r2SCAN run on monoclinic PbTeF6 (No. 14) finished: field gradient Vzz (Pb) = -14.8 ×10²¹ V/m², field gradient's asymmetry (Pb) = 0.77, field gradient Vzz (Te) = -37.3 ×10²¹ V/m², field gradient's asymmetry (Te) = 0.06
r2SCAN run on orthorhombic ScHf3Rh4 (No. 47) finished: field gradient Vzz (Sc) = 1.45 ×10²¹ V/m², field gradient's asymmetry (Sc) = 0.89, quadrupole coupling size (Sc) = 7.70 MHz, highest NQR line (Sc) = 1.51 MHz
r2SCAN run on rhombohedral Rb2LiPbF6 (No. 166) finished: field gradient Vzz (Li) = 0.36 ×10²¹ V/m², field gradient's asymmetry (Li) = 0.00, quadrupole coupling size (Li) = 0.351 MHz, highest NQR line (Li) = 0.175 MHz
r2SCAN run on Y3CuGa3Ge2 (P-62m) finished: field gradient Vzz (Y) = 2.69 ×10²¹ V/m², field gradient's asymmetry (Y) = 0.50, field gradient Vzz (Cu) = -2.27 ×10²¹ V/m², field gradient's asymmetry (Cu) = 0.00, quadrupole coupling size (Cu) = 12.1 MHz, highest NQR line (Cu) = 6.03 MHz
r2SCAN run on monoclinic Na2AsS2 (No. 12) finished: field gradient Vzz (As) = 14.4 ×10²¹ V/m², field gradient's asymmetry (As) = 0.32, quadrupole coupling size (As) = 108 MHz, highest NQR line (As) = 54.9 MHz
r2SCAN run on cubic Mo2Co21B6 (No. 225) finished: field gradient Vzz (Mo) = 0.00 ×10²¹ V/m², field gradient Vzz (B) = 0.37 ×10²¹ V/m², field gradient's asymmetry (B) = 0.00, quadrupole coupling size (B) = 0.362 MHz, highest NQR line (B) = 0.181 MHz
r²SCAN+rVV10 run on orthorhombic C7H9NO3 (No. 19) finished: field gradient Vzz (N) = -2.80 ×10²¹ V/m², field gradient's asymmetry (N) = 0.01, quadrupole coupling size (N) = 1.39 MHz, highest NQR line (N) = 1.04 MHz
r²SCAN+rVV10 run on tetragonal Y2AgBi4 (No. 115) finished: field gradient Vzz (Y) = 0.66 ×10²¹ V/m², field gradient's asymmetry (Y) = 0.14, field gradient Vzz (Ag) = 1.72 ×10²¹ V/m², field gradient's asymmetry (Ag) = 0.00
r2SCAN run on rhombohedral CrIr2Pd (No. 166) finished: field gradient Vzz (Cr) = -2.49 ×10²¹ V/m², field gradient's asymmetry (Cr) = 0.85, quadrupole coupling size (Cr) = 9.04 MHz, highest NQR line (Cr) = 5.04 MHz, field gradient Vzz (Pd) = 1.19 ×10²¹ V/m², field gradient's asymmetry (Pd) = 0.30
r2SCAN run on tetragonal ThCo2Si2 (No. 139) finished: field gradient Vzz (Th) = -13.1 ×10²¹ V/m², field gradient's asymmetry (Th) = 0.00, quadrupole coupling size (Th) = 984 MHz, highest NQR line (Th) = 295 MHz, field gradient Vzz (Co) = -2.91 ×10²¹ V/m², field gradient's asymmetry (Co) = 0.00
r2SCAN run on Bi3O3S (R-3) finished: field gradient Vzz (Bi) = -37.6 ×10²¹ V/m², field gradient's asymmetry (Bi) = 0.66, quadrupole coupling size (Bi) = 384 MHz, highest NQR line (Bi) = 61.7 MHz, field gradient Vzz (O) = -6.11 ×10²¹ V/m², field gradient's asymmetry (O) = 0.41
r2SCAN run on rhombohedral dysprosium oxide (No. 167) finished: field gradient Vzz (O) = -0.80 ×10²¹ V/m², field gradient's asymmetry (O) = 0.28, quadrupole coupling size (O) = 0.494 MHz, highest NQR line (O) = 0.146 MHz